{"compound": "orthorhombic Rh₂CoPt₃ intermetallic", "space_group": "No. 65", "method": "DFT (PBEsol)", "enthalpy of formation [eV/atom]": -0.02}
{"compound": "monoclinic Rb₂HfF₄Br₂", "space_group": "No. 12", "method": "HSE06 hybrid DFT", "enthalpy of formation [eV/atom]": -3.02}
{"compound": "tetragonal GeS₂ (germanium disulfide)", "space_group": "No. 137", "method": "DFT-LDA", "enthalpy of formation [eV/atom]": -0.39, "experiment": "GeS2 (phase not stated): formation enthalpy -125.4 kJ/mol, or -0.4332 eV/atom (298 K)"}
{"compound": "tetragonal ordered Zr₀.₅Ti₀.₅Ir₂Cu", "space_group": "No. 123", "system": "(2,2) superlattice", "method": "DFT (PBEsol)", "enthalpy of formation [eV/atom]": -0.53}
{"compound": "rhombohedral Lu₂NAs", "space_group": "No. 166", "method": "vdW-DF-cx", "remark": "doubtful: it includes the strain energy of another functional's geometry", "enthalpy of formation [eV/atom]": -1.65}
{"compound": "Mg2ZrTiO6", "space_group": "R3", "system": "2 + 2 superlattice", "method": "r2SCAN meta-GGA", "enthalpy of formation [eV/atom]": -3.35}
{"compound": "rhombohedral BaCa₂Zn₂CdIn", "space_group": "No. 166", "system": "(2,2) superlattice", "method": "HSE06 hybrid DFT", "remark": "doubtful: it includes the strain energy of another functional's geometry", "enthalpy of formation [eV/atom]": -0.29}
{"compound": "trigonal silver platinum boride (AgPtB)", "space_group": "No. 164", "system": "(4,4) superlattice", "method": "HSE06 hybrid DFT", "remark": "doubtful: it includes the strain energy of another functional's geometry", "enthalpy of formation [eV/atom]": 0.30}
{"compound": "cubic W₃Au intermetallic", "space_group": "No. 223", "method": "r2SCAN meta-GGA", "enthalpy of formation [eV/atom]": 0.37}
{"compound": "monoclinic AgAuAl₂ intermetallic", "space_group": "No. 6", "system": "(1,1) superlattice", "method": "HSE06 hybrid DFT", "enthalpy of formation [eV/atom]": -0.22}
{"compound": "AuAl", "space_group": "P21/m", "method": "r2SCAN meta-GGA", "enthalpy of formation [eV/atom]": -0.41, "experiment": "AuAl (phase not stated): formation enthalpy -18.5 kcal/mol (298 K)"}
{"compound": "orthorhombic strontium yttrium lutetium hydride (SrYLuH₈)", "space_group": "No. 47", "system": "(1,1) superlattice", "method": "DFT (PBEsol)", "enthalpy of formation [eV/atom]": -0.41}
{"compound": "trigonal TiNbIr₂SiGe", "space_group": "No. 156", "system": "(1,1) superlattice", "method": "HSE06 hybrid DFT", "remark": "doubtful: it includes the strain energy of another functional's geometry", "enthalpy of formation [eV/atom]": -0.87}
{"compound": "cubic titanium disulfide", "space_group": "No. 227", "method": "DFT-LDA", "remark": "doubtful: it includes the strain energy of another functional's geometry", "enthalpy of formation [eV/atom]": -1.41, "experiment": "TiS2 (hexagonal, P-3m1): formation enthalpy -407.1 kJ/mol (298 K)"}
{"compound": "tetragonal TaNbCo intermetallic", "space_group": "No. 125", "system": "(2,2) superlattice", "method": "r2SCAN+rVV10", "remark": "doubtful: it includes the strain energy of another functional's geometry", "enthalpy of formation [eV/atom]": -0.15}
{"compound": "tetragonal Sc₃TiNi₂ intermetallic", "space_group": "No. 123", "method": "MACE-MPA-0 (machine-learned potential)", "enthalpy of formation [eV/atom]": -0.28}
{"compound": "rhombohedral SbGaSe₂Te", "space_group": "No. 160", "method": "optPBE-vdW", "remark": "doubtful: it includes the strain energy of another functional's geometry", "enthalpy of formation [eV/atom]": -0.25}
{"compound": "orthorhombic ordered Hf₀.₅Ti₀.₅V₂MoN₂", "space_group": "No. 25", "system": "(1,1) superlattice", "method": "DFT (PBEsol)", "enthalpy of formation [eV/atom]": -0.92}
{"compound": "trigonal sodium silver cadmium selenide (NaAgCdSe₂)", "space_group": "No. 156", "method": "r2SCAN-L", "enthalpy of formation [eV/atom]": -0.70}
{"compound": "Ti2ZnN", "space_group": "P63/mmc", "method": "r2SCAN meta-GGA", "enthalpy of formation [eV/atom]": -1.16}
{"compound": "rhombohedral vanadium cobalt iridium silicide (VCoIrSi₃)", "space_group": "No. 160", "system": "(1,1) superlattice", "method": "SevenNet-0 (machine-learned potential)", "remark": "doubtful: it relaxed to a cell whose proportions differ from the given one's by over 8%", "enthalpy of formation [eV/atom]": -0.45}
{"compound": "monoclinic Fe₂Co₂Ni₃Pd₃ intermetallic", "space_group": "No. 7", "system": "(2,2) superlattice", "method": "r2SCAN meta-GGA", "remark": "doubtful: it includes the strain energy of another functional's geometry", "enthalpy of formation [eV/atom]": 0.02}
{"compound": "tetragonal Hf₂CuPd intermetallic", "space_group": "No. 99", "system": "(1,1) superlattice", "method": "HSE06 hybrid DFT", "enthalpy of formation [eV/atom]": -0.48}
{"compound": "trigonal Ni₂Cu intermetallic", "space_group": "No. 164", "method": "r2SCAN meta-GGA", "remark": "doubtful: it includes the strain energy of another functional's geometry", "enthalpy of formation [eV/atom]": 0.04}